First-principles data

Task: estimate the PBEsol on r2SCAN geometries result for dissolved Pt in hexagonal vanadium(III) nitride [P-6m2, No. 187] (rich limits from the elemental reference phases or the onset of spontaneous vacancy formation, neglecting secondary compound phases) (remark: the same calculation in r2SCAN missed its lab check; may not be converged with the cell's size; this route is in doubt).
Answer: equilibrium activation energy of diffusion by N vacancies, from its most stable site (V-rich) 4.93 eV and equilibrium activation energy of diffusion by N vacancies, from its most stable site (N-rich) 13.20 eV

Task: estimate the RPBE on r2SCAN geometries result for dissolved Bi in hexagonal niobium(III) nitride [P-6m2, No. 187] (rich limits from the elemental reference phases or the onset of spontaneous vacancy formation, neglecting secondary compound phases) (remark: the same calculation in r2SCAN missed its lab check; this route is in doubt).
Answer: equilibrium activation energy of diffusion by N vacancies, from its most stable site (Nb-rich) 8.33 eV and equilibrium activation energy of diffusion by N vacancies, from its most stable site (N-rich) 14.06 eV